Calculated properties

compound, symmetry, case, method, remark, result
rhombohedral GaInSe3, R3m, -, PBE+D3(BJ), -, directional harmonic mean hole mass ⟨1/mh*⟩⁻¹ 0.687 mₑ; Hill shear modulus 17.61 GPa; aggregate Young's modulus Y (VRH) 45.39 GPa; elastic modulus C11 87.53 GPa; elastic modulus C12 30.72 GPa
orthorhombic CaBaF2Cl2, Imma, -, WC, doubtful, directional harmonic mean hole mass ⟨1/mh*⟩⁻¹ 1.332 mₑ
Mg2HfSiAs4, I-4, -, PBEsol, -, "directional harmonic mean hole mass ⟨1/mh*⟩⁻¹ 1.367 mₑ; Hill shear modulus 14.55 GPa; aggregate Young's modulus Y (VRH) 40.38 GPa; maximum zone-centre phonon frequency ω_max of the modelled cell 370.4 cm-1; E_mix (ref. MgSiAs2 and MgHfAs2, both I-42d) 34.45 meV atom⁻¹; polycrystalline Poisson's ratio ν (Hill average) 0.387"
hexagonal MoTe2, -, "2D form, 1 monolayer", LDA, -, directional harmonic mean hole mass ⟨1/mh*⟩⁻¹ 0.692 mₑ
monoclinic Ta2InScO8, Cm, -, PBE, doubtful, directional harmonic mean hole mass ⟨1/mh*⟩⁻¹ 2.318 mₑ
Cs2HI, P4/mbm, -, PBE, -, directional harmonic mean hole mass ⟨1/mh*⟩⁻¹ 3.519 mₑ; Hill shear modulus 4.45 GPa; aggregate Young's modulus Y (VRH) 11.36 GPa; elastic modulus C11 16.28 GPa; elastic modulus C12 4.24 GPa; elastic modulus C13 2.92 GPa
orthorhombic LiNaO8Cl2, Amm2, -, SCAN, doubtful: the cell isn't fully relaxed, directional harmonic mean hole mass ⟨1/mh*⟩⁻¹ 3.800 mₑ
CdIn2SeS3, P1, -, rSCAN, -, directional harmonic mean hole mass ⟨1/mh*⟩⁻¹ 0.469 mₑ
monoclinic MoSeTe, Cm, -, r2SCAN, -, directional harmonic mean hole mass ⟨1/mh*⟩⁻¹ 1.371 mₑ
monoclinic Zn3Cd3Se3Te2S, Cm, -, PBEsol, -, "directional harmonic mean hole mass ⟨1/mh*⟩⁻¹ 0.204 mₑ; E_mix (ref. CdZnSeTe and CdZnSeS, both R3m) -3.425 meV atom⁻¹"
orthorhombic Zr2YLaO7, Imma, -, PBE, doubtful, directional harmonic mean hole mass ⟨1/mh*⟩⁻¹ 0.887 mₑ
monoclinic Hf3GeSi2N8, Pm, -, PBEsol, -, directional harmonic mean hole mass ⟨1/mh*⟩⁻¹ 1.667 mₑ
triclinic Sn2ZrHfO8, P-1, -, PBE, -, "directional harmonic mean hole mass ⟨1/mh*⟩⁻¹ 1.847 mₑ; E_mix (ref. HfZr3O8 and HfSn3O8, both C2/m) 21.43 meV atom⁻¹"
triclinic AlIn4AsP3Sb, P1, -, PBEsol+D3, -, "directional harmonic mean hole mass ⟨1/mh*⟩⁻¹ 0.129 mₑ; E_mix (ref. In4AlP4Sb and In4AlAs4Sb, both I-4) 0.516 meV atom⁻¹"
monoclinic InSc2YN4, C2/m, -, PBEsol, -, directional harmonic mean hole mass ⟨1/mh*⟩⁻¹ 0.529 mₑ; Hill shear modulus 122.4 GPa; aggregate Young's modulus Y (VRH) 302.3 GPa
ScSbSe2Te, R3m, -, AM05, doubtful: the gap is so narrow that the bands may be inverted, directional harmonic mean hole mass ⟨1/mh*⟩⁻¹ 0.185 mₑ